DFT results

| compound | space group | case | functional | remark | result |
|---|---|---|---|---|---|
| PtPdS4 | - | 2D form, both in-plane lattice constants changed by +3% | PBE0@PBE | - | calculated E_g (direct) 2.209 eV |
| Ba4MnCoO6 | Cc | - | PBE+U | - | volume 18.1 Å³/atom |
| IrCo2NiSi8 | C2/m | - | LAK | doubtful: it includes the strain energy of another functional's geometry | ΔE_f -0.27 eV atom⁻¹ |
| rhombohedral BiScSe2Te | #160 | - | PBE+D3(BJ) | - | volume 27.6 Å³/atom |
| Zn5S2Se2Te | R3m | +0.8% biaxial strain in the (0001) plane | PBEsol | - | energy difference ΔE with respect to the unstrained lattice 0.936 meV atom⁻¹; ⟨σ_∥⟩ (tension positive) 1.000 GPa |
| trigonal Ge2Sc2Te5 | #164 | ordering with P-3m1 symmetry, 14% of pairs unlike | rev-vdW-DF2 | - | crystal density 5.630 g/cc; mean nearest-neighbour distance 2.845 Å; length of lattice vector a 4.100 Å; lattice constant c 35.39 Å |
| trigonal ordered Ga0.5In0.5Sb | #156 | - | r²SCAN | doubtful | c44 20.21 GPa; Poisson's ratio (Voigt–Reuss–Hill average) 0.329; Vickers hardness (empirical model) 2.738 GPa; longitudinal wave speed c_L in a polycrystal 3.583 km/s; transverse sound velocity v_t of the polycrystalline aggregate 1.809 km/s; θ_D from elastic constants 190.0 K |
| HfTeF2 | P4/mmm | - | TPSS | - | lowest zone-center optical phonon frequency (negative if imaginary) -91.65 cm⁻¹ |
| hexagonal TiMoS4 | #187 | - | r²SCAN+D3(BJ) | doubtful | DOS within ~0.2 eV of E_F 0.145 states/eV per atom |
| orthorhombic AuO2 (gold dioxide) | #63 | - | PBE+D3(BJ) | - | crystal density 9.176 g/cc; mean nearest-neighbour distance 1.991 Å; length of lattice vector a 3.044 Å; lattice parameter b 10.67 Å; lattice constant c 5.103 Å; average Au-site bond length (4 nearest neighbors) 1.992 Å |
| orthorhombic Pb2AsNbO6 | #38 | - | HSE06@PBE | - | calculated bandgap 2.55 eV |
| trigonal CrMoN2 | #164 | - | PBEsol | - | DOS within ~0.2 eV of E_F 0.651 states/eV per atom; average v_F 4.552 10⁵ m/s |
| rhombohedral ordered Na0.5Li0.5Ta0.5Nb0.5O3 | #146 | - | PBEsol | doubtful: it includes the strain energy of another functional's geometry | ΔE_f -2.68 eV atom⁻¹ |
| monoclinic TlGaCl2Br2 | #12 | - | PW91 | - | calculated E_g (direct) 1.930 eV |
| ordered HfS0.5Se1.5 | - | 2D form | rSCAN | - | IP 6.07 eV |
| P3Sb | Pm | - | LDA | - | DOS within ~0.2 eV of E_F 0.184 states/eV per atom; polycrystalline shear modulus in the Voigt-Reuss-Hill approximation 30.65 GPa; isotropic Young's modulus in the Voigt–Reuss–Hill (VRH) scheme 77.70 GPa; Poisson's ratio (Voigt–Reuss–Hill average) 0.268; longitudinal wave speed c_L in a polycrystal 4.634 km/s; transverse sound velocity v_t of the polycrystalline aggregate 2.610 km/s |